Simulation summary

With r2SCAN meta-GGA, we obtain for Hf5Rh4Pd in P4/mmm a density of states at the Fermi level with spin-orbit coupling of 0.71 per eV per atom.
With r2SCAN meta-GGA, we obtain for MoFeNiIr in I4̄m2 a density of states at the Fermi level with spin-orbit coupling of 0.56 per eV per atom.
With r2SCAN meta-GGA, we obtain for Mg₄TaRh₅ in P4/mmm a density of states at the Fermi level with spin-orbit coupling of 0.37 per eV per atom and a cohesive energy with SOC of 4.62 eV atom⁻¹.
Calculations on La3MnAl3Sn2 in P-62m with r2SCAN meta-GGA yield a density of states at the Fermi level with spin-orbit coupling of 0.46 per eV per atom.